* (101) face of alpha-cristobalite SiO2 carrying 4.9 hydroxyls per square nanometre as single silanols, C atom (in C2H6AlO; bonded to 3 H and O) of the adsorbed product of the step O-AlMe2* + N2O → O-AlMe(OMe)* + N2 (earlier: AlMe3 monomer binds at O-H and loses Me as CH4), adsorbed at a surface density of 0.61 × 10¹⁴ per cm²: r2SCAN on r2SCAN+rVV10 geometries (remark: the product may have lower forms) ground-state Bader charge of C 0.62 e, atoms-in-molecules (AIM) charge on C with the core vacancy present and its charge counted -0.54 e, core-hole-induced increase in the adsorbate's Bader electron count (overestimates CT) 0.08
* pristine iridium (111) substrate, C atom (bonded to H, 2 C and Ru; C-C 1.50 Å, C-Ru 2.16 Å) of intact adsorbed RuCp2, adsorbed at a surface density of 0.98 × 10¹⁴ per cm²: r2SCAN on r2SCAN+rVV10 geometries (remark: partly dissociated, with a bond stretched by over 18%; at best metastable, as a reacted form is lower) ground-state Bader charge of C -0.11 e, atoms-in-molecules (AIM) charge on C with the core vacancy present and its charge counted -1.03 e, core-hole-induced increase in the adsorbate's Bader electron count (overestimates CT) 0.90
* 4H-SiC, As–F complex (As(Si)–F(C)), 4H, 0 charge state, an Si site coordinated by 4 C (1.89–1.90 Å) and an C site coordinated by 4 Si (1.89 Å): DFT (r2SCAN) partial charge q from Bader analysis of one C atom 2.9 Å away from the defect center, the lower in signed value of 2 types there -2.75 e, Bader charge on a single C atom at 2.9 Å from the defect centre, the higher of 2 distinct values there -2.32 e, q_Bader(C) for one atom 3.0 Å from the defect center -2.75 e, q_Bader(C) for one atom 3.3 Å from the defect center -2.64 e, q_Bader(Si) for one atom 3.4 Å from the defect center 2.72 e, q_Bader(Si) for one atom 3.5 Å from the defect center 2.72 e
* amorphous HfO2 with 6.7 OH per nm², C atom (bonded to 2 H, N and C; one of 2 alike) of intact adsorbed SiH3(NEt2), coverage 0.84 per nm²: r2SCAN on r2SCAN+rVV10 geometries (remark: one small patch, and a learned potential made the glass) ground-state Bader charge of C 0.29 e, atoms-in-molecules (AIM) charge on C with the core vacancy present and its charge counted -0.77 e, core-hole-induced increase in the adsorbate's Bader electron count (overestimates CT) 0.11, range of initial-state C 1s core-level shifts among like atoms (max − min) 0.08 eV
* dimerized Si(100) (2×1) fully covered by OH/H pairs, one per dimer, with the OH groups in line along one side of the row, C atom (in a molecule with no bond to the surface; bonded to H, C and N; C-C 1.37 Å, C-N 1.38 Å) of intact adsorbed imidazole, adsorbed at a surface density of 0.85 × 10¹⁴ per cm²: r2SCAN on r2SCAN+rVV10 geometries (remark: the surface is metastable, as it has a lower form) ground-state Bader charge of C 0.59 e, atoms-in-molecules (AIM) charge on C with the core vacancy present and its charge counted -0.76 e, core-hole-induced increase in the adsorbate's Bader electron count (overestimates CT) 0.09
* zinc-blende GaAs (F-43m), C on As's site next to Ga on As's site, charge +1, atom: C with 4 Ga at 2.00 to 2.05 Å, part of the defect: DFT (r2SCAN) (remark: the ground state's spin is unsure) ground-state Bader charge of C -1.23 e
* Ta (P4_2/mnm), C hopping between interstitial positions, rate-limiting transition state for 3D diffusion, C adjacent to 5 Ta: DFT (r2SCAN) net Bader charge of carbon -1.77 e, volume of the C atom's Bader basin 11.4 Å³
* β-Si3N4(0001) with 6.0 F and 6.0 NH per nm², C atom (in CH3; bonded to 3 H, and to Si of the surface) of reacted HfCp2Me2 (split into C11H13FHf (with F from the slab, with no bond to the surface) and CH3 (on Si)), coverage 0.67 per nm²: r2SCAN on r2SCAN+rVV10 geometries (remark: other products may be lower) ground-state Bader charge of C -0.72 e, atoms-in-molecules (AIM) charge on C with the core vacancy present and its charge counted -1.42 e, core-hole-induced increase in the adsorbate's Bader electron count (overestimates CT) 0.21
* baddeleyite (ZrO2), C–Ga complex (C(O)–Ga(Zr)), charge -3, on the O site with 4 Zr at 2.15 to 2.27 Å, atom: C with 1 Ga at 1.95 Å and 3 Zr at 2.18 to 2.21 Å, part of the defect: DFT (r2SCAN) ground-state Bader charge of C -1.71 e
* hydroxylated α-Al2O3(0001), with 15.3 bridging OH per nm², C atom (in a molecule with no bond to the surface; bonded to 3 H and Si; one of 3 alike) of intact adsorbed trimethyl(pyrrolidino)silane, coverage 0.73 per nm²: r2SCAN on r2SCAN+rVV10 geometries ground-state Bader charge of C -0.71 e, atoms-in-molecules (AIM) charge on C with the core vacancy present and its charge counted -1.42 e, core-hole-induced increase in the adsorbate's Bader electron count (overestimates CT) 0.06, range of initial-state C 1s core-level shifts among like atoms (max − min) 0.14 eV
* clean β-Ga2O3(010) surface, C atom (in C4F5; bonded to F and C, and to O of the surface) of reacted hexafluorobutadiene (split into F (on Ga) and C4F5 (on Ga and O)), adsorbed at a surface density of 0.73 × 10¹⁴ per cm²: r2SCAN on r2SCAN+rVV10 geometries (remark: the surface is metastable, as it has a lower form; other products may be lower) ground-state Bader charge of C 1.64 e
* bare, unpassivated (101) surface of the anatase polymorph of TiO2, C atom (bonded to 3 H and N; one of 2 alike) of intact adsorbed SiMe3(NMe2), adsorbed at a surface density of 0.86 × 10¹⁴ per cm²: r2SCAN on r2SCAN+rVV10 geometries ground-state Bader charge of C 0.32 e, atoms-in-molecules (AIM) charge on C with the core vacancy present and its charge counted -0.81 e, core-hole-induced increase in the adsorbate's Bader electron count (overestimates CT) 0.13, range of initial-state C 1s core-level shifts among like atoms (max − min) 0.23 eV
* pristine titanium (0001) substrate, C atom (in C4H10NSi; bonded to 2 H and Si, and to 2 Ti of the surface) of reacted SiMe2(NMe2)2 (split into C4H10NSi (on Ti), 2 × H (on Ti) and C2H6N (on Ti)), adsorbed at a surface density of 0.84 × 10¹⁴ per cm²: r2SCAN on r2SCAN+rVV10 geometries (remark: other products may be lower) ground-state Bader charge of C -1.35 e, atoms-in-molecules (AIM) charge on C with the core vacancy present and its charge counted -1.64 e, core-hole-induced increase in the adsorbate's Bader electron count (overestimates CT) 0.78
* bare zinc-blende ZnS(110), C atom (bonded to 2 H, C and S) of intact adsorbed EtSH, coverage 0.82 per nm²: r2SCAN on r2SCAN+rVV10 geometries ground-state Bader charge of C -0.12 e, atoms-in-molecules (AIM) charge on C with the core vacancy present and its charge counted -1.09 e, core-hole-induced increase in the adsorbate's Bader electron count (overestimates CT) 0.17
* pristine molybdenum (110) substrate, C atom (bonded to 3 H and Hf, and to 3 Mo of the surface) of intact adsorbed Hf(MeCp)2Me(OMe), adsorbed at a surface density of 0.65 × 10¹⁴ per cm²: r2SCAN on r2SCAN+rVV10 geometries (remark: partly dissociated, with a bond stretched by over 18%; at best metastable, as a reacted form is lower) ground-state Bader charge of C -0.61 e, atoms-in-molecules (AIM) charge on C with the core vacancy present and its charge counted -1.22 e, core-hole-induced increase in the adsorbate's Bader electron count (overestimates CT) 0.74
* hydroxylated w-ZnO(0001) with a bridging OH coverage of 5.6 nm⁻², C atom (in C9H21O3Ti; bonded to 3 H and C; one of 6 alike) of the adsorbed product of the step O-H* + Ti(OiPr)4 → O-Ti(OiPr)3* + iPrOH, adsorbed at a surface density of 0.92 × 10¹⁴ per cm²: r2SCAN on r2SCAN+rVV10 geometries (remark: the slab has an unscreened polarization field; the product may have lower forms) ground-state Bader charge of C -0.02 e, atoms-in-molecules (AIM) charge on C with the core vacancy present and its charge counted -1.11 e, core-hole-induced increase in the adsorbate's Bader electron count (overestimates CT) 0.13, range of initial-state C 1s core-level shifts among like atoms (max − min) 0.65 eV